First-principles data

[r²SCAN+rVV10] Janus SSeSn: rms displacement along one axis at 298 K (Sn) = 0.111 Å, rms displacement along one axis at 298 K (Se) = 0.110 Å, rms displacement along one axis at 298 K (S) = 0.111 Å
[r²SCAN+U] AsCuFeO6 in No. 15, T/K = 600: cubic forces at classical thermal displacements percent of harmonic = 19, four phonon percent of heat carrying phonons scattering = 14, tunnelling percent of conductivity = 11
[r2SCAN] CaGeIrO6 in No. 163, T/K = 600: median free path (heat carriers) = 16 nm, median speed (heat carriers) = 2.8 km/s, median lifetime (heat carriers) = 6.2 ps
[HSE06 + spin-orbit coupling] ordered AlSb0.25As0.75 in No. 215, mobile holes (h⁺): Seebeck coefficient at 600 K (doping 1e+18 per cm³) = 574 μV/K, Seebeck coefficient at 600 K (doping 1e+19 per cm³) = 378 μV/K, Seebeck coefficient at 600 K (doping 1e+20 per cm³) = 197 μV/K, Seebeck coefficient at 600 K (doping 1e+21 per cm³) = 81 μV/K
[r2SCAN] ordered Ge0.75Si0.25O2 in No. 154 (remark: signs depend on the cell's orientation): piezoelectric strain coefficient (d11) = -5.0 pC/N, piezoelectric strain coefficient (d14) = 3.0 pC/N
[r2SCAN] BaYF5 in C2/c: rms displacement at 298 K (Ba, a) = 0.083 Å, rms displacement at 298 K (Ba, b) = 0.092 Å, rms displacement at 298 K (Ba, c) = 0.098 Å, rms displacement at 298 K (Y, a) = 0.077 Å, rms displacement at 298 K (Y, b) = 0.076 Å, rms displacement at 298 K (Y, c) = 0.075 Å
[r2SCAN] O6Pt2Sr in No. 162, T/K = 300: median free path (heat carriers) = 24 nm, median speed (heat carriers) = 2.2 km/s, median lifetime (heat carriers) = 11 ps
[r²SCAN+U] Ruddlesden-Popper Mn2O7Sr3: rms displacement along one axis at 0 K (Sr) = 0.037 Å, rms displacement along one axis at 0 K (Mn) = 0.034 Å, rms displacement along one axis at 0 K (O) = 0.057 Å
[r²SCAN + spin-orbit coupling] N3Sc2Y in No. 164, mobile holes (h⁺) (remark: The undoped crystal's own electrons and holes change the coefficient by 10 μV/K or more up to 10¹⁹ per cm³ at 600 K and up to 10²⁰ at 900 K, and the second set's often at heavier doping and lower temperature too. Those values, of which some even have their sign reversed, hang on the gap, and on giving electrons and holes the same relaxation time. r2SCAN usually makes a gap too narrow. HSE06 gives these bands a gap of 0.91 eV): Seebeck coefficient at 600 K (doping 1e+18 per cm³) = -19 μV/K, Seebeck coefficient at 600 K (doping 1e+19 per cm³) = 348 μV/K, Seebeck coefficient at 600 K (doping 1e+20 per cm³) = 210 μV/K, Seebeck coefficient at 600 K (doping 1e+21 per cm³) = 74 μV/K
[r²SCAN+U] CoCrCuO4 in No. 91, T/K = 300: lattice thermal conductivity = 7.3 W/(m K), isotopically pure lattice thermal conductivity = 7.3 W/(m K), lattice thermal conductivity in 100 nm grains = 4.3 W/(m K), lattice thermal diffusivity = 2.3 mm²/s, isochoric heat capacity = 3.10 MJ/(m³ K), heat capacity weighted anharmonic linewidth percent of frequency = 2.2
[r2SCAN] BaP10 in No. 36: powder d = 14.9 pm/V, largest d with pump and harmonic polarised alike = 29.6 pm/V, Miller ratio = 0.032 pm/V
[r2SCAN] O7Sn2Yb2 pyrochlore, T/K = 600: frequency below which heat is carried (50%) = 48 cm-1, frequency below which heat is carried (90%) = 241 cm-1